DFT results

Within PET-OMat-S (machine-learned potential), the plutonium germanide PuGe (No. 62) (+0.5% biaxial strain in the (100) plane) (remark: doubtful: it relaxed to a cell whose proportions differ from the given one's by over 8%) is found to have an energy relative to the unstrained structure of 0.289 meV per atom and a direction-averaged in-plane stress σip (positive for tension) of 0.419 GPa. Within r2SCAN+D3(BJ), Al₂Ga₂In₂SeTe₅ (No. 8) (+4.5% uniaxial strain along [010], other dimensions held) is found to have an energy relative to the unstrained structure of 12.96 meV per atom and a σ (uniaxial, tension positive) of 2.811 GPa. HRhS₂ (No. 31) (+1.6% biaxial strain in the (010) plane) was studied in r2SCAN+D3(BJ), where its energy relative to the unstrained structure equals 4.439 meV per atom and its direction-averaged in-plane stress σip (positive for tension) equals 2.867 GPa. Within MACE-MPA-0 (machine-learned potential), Ba2TlNbO6 (R-3) (+1.6% uniaxial strain along [0001]) is found to have an energy relative to the unstrained structure of 1.627 meV per atom and a σ (uniaxial, tension positive) of 2.063 GPa.